| Formula | Space group | System | Theory | Remark | Result | measured |
|---|---|---|---|---|---|---|
| Ta3ZrW2 | No. 123 | +3% uniaxial strain along [001] | r2SCAN+SOC | - | theoretical band gap 0.0 eV | - |
| PbLaO2Br | No. 107 | - | GGA-PBEsol | - | formation energy from the elements -2.4 eV atom⁻¹ | - |
| L10 AuCu | No. 123 | - | AM05 | - | lowest optical phonon frequency at Γ (imaginary shown as negative) 143.4 cm⁻¹ | - |
| LuCuO2 | R-3m | - | MACE-MPA-0 (machine-learned potential) | without LO-TO splitting | highest optical phonon frequency at Γ 624 cm⁻¹ | - |
| TbRu2B2 | No. 139 | on the lattice of TbFe2B2 | r²SCAN | doubtful: it relaxed to a cell whose proportions differ from the given one's by over 8% | magnetization M 1.2 μB/atom | - |
| Sr2Cu2Ag | No. 71 | - | r²SCAN | - | D(E) averaged from about 0.2 eV below to about 0.2 eV above EF 0.553 states/eV per atom; ħω_p (directional average) 3.948 eV; direction-averaged resistivity scaling figure of merit (ρ0λ) 18.07 10⁻¹⁶ Ω m² | - |
| γ-silicon nitride | - | +3.6% shear strain between [001] and [110] | r2SCAN+D3(BJ) | - | theoretical lowest direct band-gap energy E_dir 3.608 eV | unstrained Si3N4 (c (cubic), Fd-3m): band gap 4.8 eV |
| Au4Si | Im-3m | - | HSE | - | D(E) averaged from about 0.2 eV below to about 0.2 eV above EF 0.243 states/eV per atom | - |
| GaAlTe2Se | No. 36 | - | MACE-MPA-0+D3(BJ) (machine-learned potential) | - | formation energy from the elements -0.5 eV atom⁻¹ | - |
| CaPt2Zn3 | No. 191 | - | r²SCAN | - | D(E) averaged from about 0.2 eV below to about 0.2 eV above EF 0.304 states/eV per atom; ħω_p (directional average) 6.317 eV; ħω_p,ab 4.879 eV; intraband plasma energy for polarisation parallel to the c axis 8.492 eV; direction-averaged resistivity scaling figure of merit (ρ0λ) 11.73 10⁻¹⁶ Ω m²; basal-plane ρλ 16.86 10⁻¹⁶ Ω m² | - |
| VFe3Se4 | P-43m | - | GGA-PBEsol | - | magnetization M 1.1 μB/atom | - |
| SiTe2 (silicon ditelluride) | No. 72 | -1.5% biaxial strain in the (001) plane | r2SCAN+D3(BJ) | - | volume 34 A^3/atom | - |
| NaScAg2Cl6 | No. 146 | - | HSE | - | formation energy from the elements -1.6 eV atom⁻¹ | - |
| Na2LiTaO4 | No. 8 | - | r²SCAN | doubtful | CBM effective mass 1.11 mₑ | - |
| Cs2MgPbSe4 | I-42m | - | HSE | - | formation energy from the elements -1.0 eV atom⁻¹ | - |
| Ti2W5 | R-3m | - | GGA-PBEsol | - | volume 16 A^3/atom | - |